crystal, space group, system, theory, remark, result
CaAuCuGe2, I-4m2, "(100) surface, 8.5 Å film", DFT (PBEsol), -, calculated E_gap 0.00 eV
NpPd2Si2 (100), No. 139, 4.0 Å slab, r2SCAN meta-GGA, not the ground state, E_vac − EF 4.25 eV
MgLa2FeSeS5, No. 1, -, HSE06 hybrid DFT, -, maximum site-projected spin moment 2.462 Bohr magnetons
NiIn5, No. 140, "Pb at the In position (PbIn) (10-fold site), 1 of 20 replaced", HSE06 hybrid DFT, doubtful: it includes the strain energy of another functional's geometry, substitution energy 0.52 eV
In2AlTe4, No. 121, -, HSE06 hybrid DFT, -, density of states within about 0.4 eV of the Fermi energy 0.295 states/eV per atom
ZrNiGe, Pnma, "(001) surface, 7.3 Å film", HSE06 hybrid DFT, -, E_vac − EF 3.37 eV
ordered Cd0.6Zn0.4S0.4Te0.6 (11-20), No. 160, 8.5 Å slab, HSE12s, doubtful: it includes the strain energy of another functional's geometry, surface energy per unit area 0.17 J/m2
CdHg2S3, No. 119, "neutral vacant Cd site (VCd), supercell of 30 atoms", r2SCAN meta-GGA, "doubtful: the moment doesn't fit the electron count, so bands are partly filled on this k-mesh", total magnetic moment per cell 0.820 Bohr magnetons; maximum site-projected spin moment 0.065 Bohr magnetons
Cs3TeO4F, No. 215, "Cl at the O position (ClO), 1 of 16 replaced", HSE06 hybrid DFT, doubtful, calculated maximum gap around the Fermi energy 1.752 eV
Pt5PbSi, No. 123, "neutral interstitial Pb (Pb_i), supercell of 28 atoms", r2SCAN meta-GGA, -, density of states within about 0.4 eV of the Fermi energy 0.334 states/eV per atom
Cd3S2Te, No. 156, "neutral Cd-on-Te antisite (CdTe), 24-atom cell, μi = μi(pure element)", DFT-LDA, doubtful: it includes the strain energy of another functional's geometry, E_form 2.67 eV
Sr2ScNbO6, No. 12, "Cl at the O position (ClO) (5-fold site), 1 of 24 replaced", r2SCAN meta-GGA, -, lattice parameter along the a axis 10.04 Å; lattice constant b 5.696 Å; c lattice constant 5.739 Å; mean dopant–neighbour distance over the 2 closest atoms 2.444 Å; relative variation of the volume per atom 3.087 %